karrooite (magnesium dititanate), (001) facet, film thickness 15.2 Å by AM05 => calculated band gap 2.23 eV; vs experiment: bulk MgTi2O5 (pseudobrookite, Cmcm): band gap = 3.4 eV
Zr₄CN₃ (No. 221) by PBEsol => mean atomic volume 12.0 A^3/atom
rock-salt lead selenide, (110) facet, film thickness 8.8 Å by HSE06 => calculated minimum direct band gap 1.794 eV; vs experiment: bulk PbSe (rocksalt, Fm-3m): smallest direct gap = 0.29 eV (300 K)
NbSi2C3 (P3m1), neutral Si vacancy (site 2 of 2), 24-atom cell by PBEsol => mean radial shift ⟨Δr⟩ of the defect's first neighbours (negative if inward) 0.182 Å, maximum atomic displacement in the host lattice 0.210 Å
copper(I) sulfate (Cu₂SO₄) (No. 70), 2D sheet, 1-layer by r²SCAN+D4 => electron affinity (EA) 3.01 eV
bcc indium, (111) facet, film thickness 4.3 Å by PBE (remark: doubtful) => DOS within ~0.2 eV of E_F 0.392 states/eV per atom
NbTaC₂ (No. 123), (110) facet, film thickness 4.5 Å by PBEsol => work function 3.34 eV
MnFe2Co (P4mm), (110) surface, 8.0 Å film by PBE => mean nearest-neighbor separation 2.418 Å, geometric slab thickness excluding atomic radii 6.144 Å, smallest interatomic separation 2.373 Å